## ordered In$_{0.6}$Al$_{0.4}$As (space group No. 160), at 4 GPa
r2SCANh results
theoretical electronic band gap: 1.50 eV